Simulation summary

Crystal & Space group & System & Functional & Remark & Result \\
\hline
θ-TaN & P-6m2 & As migration by the vacancy mechanism, path: the lowest for long-range travel within one plane, on N's site, paired with a vacancy of N & DFT-PBEsol & a rival form or path lies close; a doubtful electronic state; not checked against measurements & energy barrier to migration with the cell volume changed hydrostatically by -1.5% 4.807 eV; energy barrier to migration with the cell volume changed hydrostatically by +1.5% 4.708 eV; hopping barrier for (001) biaxial strain of -2% 4.881 eV; hopping barrier for (001) biaxial strain of +2% 4.566 eV; activation energy for migration in the most favorable orientation, uniaxially stressed along [100] to -1% strain 4.703 eV; activation energy for migration in the most favorable orientation, uniaxially stressed along [100] to +1% strain 4.689 eV \\
zinc-blende indium(III) phosphide & F$\bar{4}$3m, #216 & Pt$_{\mathrm{i}}$ migration, path: the lowest for long-range travel, charge 0 & DFT-r2SCAN & this method missed its lab check & energy barrier to migration with the cell volume changed hydrostatically by -1.5% 0.877 eV; energy barrier to migration with the cell volume changed hydrostatically by +1.5% 0.913 eV; E$_m$ at -2% biaxial (001) in-plane strain, most favourable orientation 0.913 eV; activation energy for migration in the most favorable orientation, uniaxially stressed along [110] to -1% strain 0.877 eV; activation energy for migration in the most favorable orientation, uniaxially stressed along [110] to +1% strain 0.879 eV \\